* orthorhombic lanthanum aluminum germanide LaAlGe2 (Cmcm), (001) surface plane, 4.7-Å-thick slab: DFT-r2SCAN work function φ 4.03 eV
* trigonal ZrTi3Sb2P2 (P3m1), neutral P monovacancy (next to 6 Ti), 32-atom supercell: MN15-L DOS within ~0.4 eV of EF 0.503 states/eV per atom